r2SCAN molecular dynamics predicts that the recoil ejection of AlF from the surface of (111) surface of aluminum, initially bare, with 1.2 fluorine atoms added per square nanometer (2.57 eV center-of-mass recoil of AlF along the outward normal, with its Al atom 1.69 Å below the highest atom and 6 Al-Al bonds to the substrate, cell area 0.83 nm², T = 0 K, one trajectory) has a maximum attractive force on the departing AlF of 1.39 eV/Å, a Δz(AlF) at peak force of 1.48 Å, an ejection angle from the surface normal as the AlF clears the surface of 2 °, a lateral kinetic energy of AlF as it clears the surface of 0.00 eV, an internal (rotational + vibrational) kinetic energy of the ejected AlF as it comes clear of 0.00 eV and a lattice kinetic energy as the departing AlF clears the slab of 0.09 eV.